First-principles data

low-density non-crystalline InGaZnO$_4$ (mass density 4.75 g/cm³), O atom (neighbours Ga at 1.82 Å (which has 4 O), In at 2.19 Å (5 O), In at 2.22 Å (5 O)), sample 4, generated by quenching, no defect introduced, smeared by 1 eV, energy axis anchored to the peak position measured for ZnO | LAK with a full core hole on r2SCAN geometries (remark: not checked against measurements; a learned potential made the glass) | X-ray absorption cross-section σ at O K-edge peak 1 of 4: 0.91 Mb | O K-edge XANES peak height (absolute cross section, 2nd of 4 peaks): 0.81 Mb | σ$_{abs}$ at the 3rd of 4 O K-edge peaks: 0.41 Mb | cross section at the 4th of 4 maxima in the O K-edge XANES: 0.39 Mb